First-principles data

* ordered KMoBr2.5Cl1.5 [C2]: r2SCAN energy of formation -1.33 eV/atom
* tetragonal SnPbF4 [P4/nmm]: PBE energy of formation -2.28 eV/atom